CoFe (space group P21/m)
functional: PBEsol
magnetic moment: 2.1 μB/atom
observed: CoFe (phase not stated): saturation moment per atom 2.4 μB (293 K)

YAlO$_{3}$ (space group C2/m, monoclinic)
functional: PBE
calculated band gap: 4.0 eV